Simulation summary

1. amorphous HfO2 surface with an OH density of 6.7 nm⁻², reaction HfCl4 → HfCl3* + Cl* at a full inhibitor layer of benzoic acid (bound by PhCOOH + OH* → C7H5O2* + H2O; 5.0 per nm²), 1.19 nm² surface unit cell: r²SCAN+rVV10 (remark: not checked against measurements; a higher saddle may lie on the way; one patch of a glass that a learned potential made) TS energy relative to separated reactants 2.01 eV, ETS − EIS, with the adsorbed state as initial state (IS) 2.45 eV, transition-state energy difference between the inhibited and uninhibited surfaces (inhibited − uninhibited, each at its best site) 4.29 eV